Calculated properties

1. β-Al1.5In0.25Ga0.25O3/β-Al1.5Ga0.5O3 on β-Al1.5Ga0.5O3(−201): a dielectric-dependent hybrid+SOC electron barrier from the first layer into the second 0.315 eV, theoretical first layer's gap 6.411 eV, theoretical second layer's gap 7.043 eV
2. 4H-SiC with a B0.5Mg0.5O0.91N0.23 overlayer: r2SCAN meta-GGA (remark: a learned potential made the glass) insulator density 2.307 g/cm³, insulator's optical permittivity 2.540
3. crystalline Ru3Ir on amorphous ZrO2 with 7 O/nm² between them: r2SCAN meta-GGA (remark: a learned potential made the glass; this method failed its lab check) effective work function 5.622 eV
4. NaTmS2(10-14) on top of Si3Ge(110) [diamond structure (100)]: r2SCAN+rVV10 work of separation 0.66 J/m², shortest distance across 2.20 Å, interface dipole -0.71 eV
5. Cu3Al(100) on top of CdBr2(0001) [4H polytype]: r2SCAN+rVV10 (remark: this method failed a lab check: work of separation) work of separation 0.26 J/m²
6. Hf5Ge3(10-10) on top of body-centered cubic W(110): r2SCAN+rVV10 work of separation 5.12 J/m², shortest distance across 2.51 Å, contact potential -0.53 eV
7. ferroelectric orthorhombic HfO2(110) on top of AlInP2(100) [zincblende (110)]: r2SCAN+rVV10 work of separation 1.33 J/m², shortest distance across 1.72 Å, interface dipole -2.09 eV
8. Ba5Nb4O15(0001)/RuSb2(010) heterointerface: r2SCAN+rVV10 with HSE06 band edges valence offset (film less substrate) -1.14 eV, conduction offset (film less substrate) 2.44 eV
9. MgGeAs2(001)/InP(100) heterointerface: HSE06 hybrid DFT (remark: not checked against measurements) valence offset (film less substrate) 0.24 eV, conduction offset (film less substrate) 0.38 eV
10. Pnma Sb2S3(100) on Cmc21 Ge2ON2(110): r2SCAN+rVV10 work of separation 0.77 J/m², shortest distance across 2.07 Å, interface dipole -0.23 eV
11. cubic TaN(100)/RbNdSe2(0001) contact: r2SCAN+rVV10 with HSE06 band edges (remark: this method failed a lab check: a barrier's change between two metals on one substrate; 4f levels left out) electron barrier 2.39 eV, hole barrier 0.12 eV
12. I-42d AgAlTe2(110) on I-42d AgGaTe2(110), fit 4: HSE06 hybrid DFT (remark: this method missed its lab check) valence offset (film less substrate) -0.43 eV, conduction offset (film less substrate) 0.47 eV